BaGaH₅ (space group F4̄3m, cubic)
functional: DFT (r2SCAN)
theoretical minimum direct band gap: 3.206 eV

SrZnO₂ (space group Cmcm, orthorhombic)
functional: DFT (r2SCAN)
average electron effective mass: 0.33 m_0

BaO (space group P6₃/mmc, hexagonal), pressure: 2 GPa
functional: DFT (r2SCAN)
relative volume variation: -3.020 %

Zr₈TaW (space group P1̄, triclinic)
functional: DFT (PBEsol)
cell volume per atom: 21 A^3/atom

Sc₃C₂ (space group P3̄m1, trigonal)
functional: optB88-vdW
remark: without LO-TO splitting
highest phonon wavenumber at q = 0 (without LO–TO splitting): 595 1/cm

Sc₂Al₃ (space group P4/m, tetragonal)
functional: PET-MAD-S 1.6 (machine-learned potential)
cell volume per atom: 19 A^3/atom

Al4N3P (space group P-43m), at 8 GPa
functional: hybrid DFT (HSE06)
theoretical energy gap: 0.5 eV

PtAg3 (space group Pm-3m), +3% uniaxial strain along [111]
functional: DFT (r2SCAN)
mean density of states in a window of roughly ±0.2 eV centred on EF: 0.272 states/eV per atom
strain-induced change in total energy: 6.851 meV per atom
stress along the uniaxial loading direction (positive for tension): 4.321 GPa

In₂AlAs₂Sb (space group I4̄m2, tetragonal)
functional: mBEEF
heat of formation: -0.3 eV per atom

Ag3AuTeSe (space group R3), -1.6% biaxial strain in the (0001) plane
functional: DFT (PBEsol)
strain-induced change in total energy: 3.528 meV per atom
mean in-plane stress σ∥ (positive = tensile): -1.566 GPa

Mo₂Si₂C (space group P6₃/mmc, hexagonal)
functional: PET-OMAD-S (machine-learned potential)
C44: 47.63 GPa
νH: 0.387
polycrystalline P-wave velocity: 6.054 km s⁻¹
shear sound speed (polycrystalline): 2.600 km s⁻¹
Debye temperature (elastic): 368.5 K

GaAlBP3 (space group P3m1)
functional: DFT (PBEsol)
bulk modulus: 99 GPa

ZrTi₂AlB (space group P4/mmm, tetragonal)
functional: DFT (r2SCAN)
heat of formation: -0.4 eV per atom

WCoAl5 (space group P4/mmm)
functional: hybrid DFT (HSE06)
cell volume per atom: 15 A^3/atom

IrIn6 (space group P4/mmm), +3% biaxial strain in the (110) plane
functional: LDA (VWN)
mean density of states in a window of roughly ±0.2 eV centred on EF: 0.488 states/eV per atom

IrPt₂ (space group I4/mmm, tetragonal)
functional: hybrid DFT (HSE06)
mean density of states in a window of roughly ±0.2 eV centred on EF: 1.296 states/eV per atom
Fermi-surface average of vF: 4.497 10⁵ m/s